Compound	Space group	Method	Result
pyrite-type cobalt ditelluride	-	DFT-r2SCAN	n(Co 3d) per atom summed over filled states 7.9; occupied Co 3d band center relative to the Fermi level -1.92 eV; n(Te 5s) per atom summed over filled states 1.9; occupied Te 5s band center relative to the Fermi level -12.04 eV; n(Te 5p) per atom summed over filled states 4.2; occupied Te 5p band center relative to the Fermi level -3.92 eV
YMg30CoO32	P4/mmm, tetragonal	r2SCAN+U	n(Y 4d) per atom summed over filled states 1.4; centroid of the occupied Y 4d PDOS (E_VBM = 0) -6.52 eV; n(Co 3d) per atom summed over filled states 7.9; centroid of the occupied Co 3d PDOS (E_VBM = 0) -0.74 eV; n(O 2p) per atom summed over filled states 5.5; centroid of the occupied O 2p PDOS (E_VBM = 0) -5.28 eV
NaCuHfS3	Cmcm, orthorhombic	DFT-r2SCAN	n(Cu 3d) per atom summed over filled states 9.6; centroid of the occupied Cu 3d PDOS (E_VBM = 0) -2.55 eV; n(Hf 5d) per atom summed over filled states 2.7; n(S 3p) per atom summed over filled states 4.8; centroid of the occupied S 3p PDOS (E_VBM = 0) -3.50 eV
LaIr2P	P6222, hexagonal	DFT-r2SCAN	n(P 3p) per atom summed over filled states 3.4; occupied P 3p band center relative to the Fermi level -5.12 eV